formula, system, method, remark, result
α-cristobalite SiO2(101) with 4.9 single silanols per nm², "etch step (*O)2(*S)SiF + HF(g) + NH3(g) → (*O)2SiF2 + *SH + NH3(g) (HF breaking the Si-S back bond, with NH3 as the proton's relay; S in place of one of the site's O neighbours), 1.63 nm² cell", HSE06-D3(BJ)//r2SCAN+rVV10 with a CCSD(T) cluster correction, r2SCAN+rVV10 missed its lab check on barriers; a proton is already shared or passed in the adsorbed state, "activation barrier (from the adsorbed state) 1.12 eV; overall barrier (largest rise from any state to a later one, desorption included) 1.33 eV"
"bare (100) surface of Si0.5Ge0.5, p(2×2) reconstructed with tilted dimers", "etch step (*Ge)2(*SiCl)GeCl → the surface without it + GeCl2(g) (GeCl2 leaving, with its neighbour's Cl; once the site has reacted with 1 Cl2), A_cell = 1.22 nm²", HSE06-D3(BJ)//r2SCAN+rVV10, r2SCAN+rVV10 missed its lab check on barriers; for the first to leave a perfect terrace; one random arrangement of the alloy; the products lie above the transition state; the saddle covers only part of the step; the saddle may be that of another motion, "activation barrier 2.81 eV; overall barrier (largest rise from any state to a later one, desorption included) 5.08 eV"
bare Al(111), "reaction AlHMe2 → AlMe2* + H* (dissociative adsorption), 1.10 nm² cell", r2SCAN+rVV10, this method missed its lab check on barriers, activation barrier (from the adsorbed state) 0.71 eV; transition-state energy (relative to the separated reactants) -0.52 eV; reverse barrier 0.06 eV
Si(100)-2×1 fully terminated by H–Si–Si–H dimers, "reaction Si-H* + SiH3(NiPr2) → Si-NiPr2* + SiH4 (ligand's swap with surface hydrogen), A_cell = 1.18 nm²", r2SCAN+rVV10, not checked against measurements; a higher saddle may lie on the way, "activation barrier (from the adsorbed state) 1.68 eV; transition-state energy (relative to the separated reactants) 1.22 eV; reverse barrier (from the adsorbed products) 1.04 eV; overall barrier (largest rise from any state to a later one, desorption included) 1.68 eV"